First-principles data

Crystal  Space group  Method  Formation energy [eV per atom]
Cs2LiGaI6  P4/mmm  PBEsol  -1.17